Computed values

Compound; Symmetry; Case; Method; V/N [Å³ per atom]
YScN2; P3m1; +2% uniaxial strain along [0001]; PET-MAD-S 1.6 (machine-learned potential); 13.2